DFT results

[HISS] an O vacancy holding one H in amorphous Ga-Zn oxide (Ga:Zn = 5:1), 24 sampled sites that can trap electrons, Fermi level at the conduction band minimum (remark: a learned potential made the glass; not checked against measurements): proportion of sites with a stable charge of -1 = 75 %, proportion of sites with a stable charge of +1 = 25 %
[transition-state theory on r2SCAN+rVV10] amorphous SiO2 with 4.1 OH per nm², methoxo(methyl)bis(methylcyclopentadienyl)hafnium adsorbed on a full inhibitor layer of trimethoxy(propyl)silane (bound by Si(nPr)(OMe)3 + H* → SiC5H13O2* + CH4O; 2.8 per nm²), less one molecule per cell,, 1.45 nm² cell (remark: not checked against measurements; one patch of a glass that a learned potential made; the slab has a lower form; with estimated vibrations): activation energy of non-dissociative desorption at 250 °C (Arrhenius) = 0.76 eV, log10 of the prefactor of molecular desorption in s⁻¹ at 250 °C = 18.8, log10 k_des (k_des in s⁻¹) for desorption of the intact molecule at 150 °C = 9.6, log10 k_des (k_des in s⁻¹) for desorption of the intact molecule at 250 °C = 11.4, log10 k_des (k_des in s⁻¹) for desorption of the intact molecule at 350 °C = 12.6
[r2SCAN+rVV10] single W atom on Se-deficient freestanding monolayer 1H-MoSe2, one Se atom removed from the top surface, where it lands from above (remark: this method missed its lab check): atom height above the monolayer mid-plane = 1.08 Å
[HSE06 on r2SCAN geometries] amorphous InGaZnO_x (In/Ga/Zn molar ratio 3/2/1), In atom (neighbours O at 2.14, 2.14, 2.19, 2.20 and 2.31 Å; H at 1.86 Å; nearest metal Ga at 3.01 Å; 1.86 Å from the defect) at an O vacancy holding one H (charge +1; as H on metal; the missing O was bonded to 3 In and 1 Ga; nearest metals Ga at 2.1 Å, In at 2.2 Å, In at 2.3 Å, In at 2.6 Å and Zn at 3.6 Å) (remark: such values missed their lab check, which had only other elements; a learned potential made the glass): C_Q (e²qQ/h) of ¹¹⁵In = 197 MHz, asymmetry parameter η of the electric field gradient tensor = 0.50
[HISS] interstitial F in amorphous In-Ga-Zn-O with an In:Ga:Zn atomic ratio of 2:3:1, at a site where it rests at charge -1 as a fluoride ion, with F bonded to Zn at 2.14 Å, In at 2.20 Å, In at 2.29 Å, Fermi level at the conduction band minimum, against ½F2 (remark: a learned potential made the glass; not checked against measurements; one site in one model): charged-state formation energy (q = -1) = -4.21 eV
[harmonic transition-state theory on rev-vdW-DF2] C–B bond scission in BC* to give C* and B* on Rh(111) (remark: this method missed its lab check on barriers): log10 of the forward rate coefficient in s⁻¹ at 200 °C = 4.3, log10 of the forward rate coefficient in s⁻¹ at 300 °C = 5.8, log10 of the forward rate coefficient in s⁻¹ at 400 °C = 6.9, 300 °C reverse rate constant per site at unit coverages, log10(k/s⁻¹) = 3.3
[spin-polarized r2SCAN+rVV10 on geometries relaxed without spin] wurtzite ZnO(0001) capacitor with short-circuited Pt(111) electrodes, 8 cation planes thick, fcc Pt strained to fit the film, abrupt single-domain model (remark: the same calculation in HSE06 missed its lab check; carriers spilled into the film in r2SCAN+rVV10, so barriers and fields reflect a pinned band edge, not the interface): E_C − E_F at the interface that the polarisation points away from = -0.12 eV, electron injection barrier at the electrode to which the polarization points = 0.52 eV, hole Schottky barrier height with polarization pointing away from the interface = 1.31 eV, hole Schottky barrier height with polarization pointing toward the interface = 0.67 eV
[r2SCAN-D4//ωB97X-D3(BJ)] the gas-phase dissociation TeCl2 → TeCl + Cl (remark: not checked against measurements): bond strength (BDE, 0 K) = 2.56 eV
[CCSD(T)//ωB97X-D3(BJ)] reaction CF3OCF3(g) → CF3O(g) + CF3(g), parent molecule: bis(trifluoromethyl) ether (remark: not checked against measurements): bond strength (BDE, 0 K) = 4.59 eV
[r²SCAN] monoclinic (P21/c) HfO2, clamped to the polar phase's (011) plane at +3% biaxial strain, in its own lowest orientation (remark: not checked against measurements): mean static dielectric constant at fixed strain = 19.5, static permittivity normal to the film (at fixed strain, with its long axis at about 45° to the film's normal, its twofold axis in the film's plane and the normal within its obtuse angle) = 20.1, direction-averaged optical permittivity = 4.74, smallest eigenvalue of the static ε_r tensor at zero strain change = 16.2, intermediate principal value of the clamped static dielectric tensor = 20.7, largest principal low-frequency dielectric constant, clamped (fixed strain) = 21.6
[HSE06] silicon vacancy near the interface between SiO2 and Si0.75Ge0.25(001) strained to the Si lattice, 8.9 Å into the Si0.75Ge0.25 from interface 2, at a site bonded to 1 Ge + 3 Si (remark: one site in one model): net spin magnetic moment in charge state -1 = 1 Bohr magnetons, minimum silicon–silicon separation across the vacancy in the -1 charge state = 2.70 Å, highest Hirshfeld atomic spin density, on Ge, q = -1 = 0.38 Bohr magnetons
[TASK] oxygen vacancy (V_O) in the vicinity of the Al2O3/Ge(001) interface, 1.4 Å into the amorphous Al2O3 from interface 1, the upper (001) face of Ge against Al2O3, at a site bonded to 1 Al + 1 Ge (remark: one site in one model; one charge is only metastable; includes a wider rearrangement of the stack; not converged with the cell's size; a lower structure may be missing; the same calculation in HSE06 missed its lab check): E(+2/0) − E_V, with E_V of Ge = -0.41 eV
[r2SCAN-D4//ωB97X-D3(BJ)] gas-phase negative ion formation via e⁻ + NbF5(CO) → NbF4(CO) + F⁻ (remark: not checked against measurements): 0 K thermochemical threshold energy = 2.03 eV
[transition-state theory on rev-vdW-DF2//r2SCAN+rVV10] amorphous Si3N4 with surface densities of 4.3 NH2 and 4.3 NH per nm², HfCl4 adsorbed on a full inhibitor layer of butyltrihydroxysilane (bound by Si(nBu)(OH)3 + NH2* → SiC4H11O3* + NH3; 3.4 per nm²), 1.16 nm² cell, gas at 10 Pa (remark: not checked against measurements; it binds more strongly between the inhibitors; one patch of a glass that a learned potential made; rates may be too high at low temperature; the slab has a lower form; with estimated vibrations): common logarithm of the fraction of sites occupied by the intact molecule at equilibrium at 250 °C, disregarding reactions = -7.7
[rev-vdW-DF2] elementary step H2O* + F* → HF* + OH* on Mo(110) (remark: not checked against measurements): ΔE_r (each adsorbed species calculated separately) = 0.24 eV
[HSE06 ΔSCF] La-doped HfO2/SiO2 on Si(001), O atom (bonded to 2 Si at 1.63 to 1.67 Å with an angle of 135°; 3.5 Å from the defect's centre; 0.9 Å into the amorphous SiO2 from the Si/SiO2 interface at the channel's lower face) at a Si dangling bond (backed by three Si) (charge 0; spin moment 1 μB; 0.7 Å into the Si from the Si/SiO2 interface at the channel's lower face) in a stack (remark: atoms' shifts narrowly missed their lab check; one small model of the interface; the mean of any spin-split line): shift in the oxygen 1s binding energy from its average in the interior of the amorphous SiO2 on the channel's upper face in the structure without the defect = -0.88 eV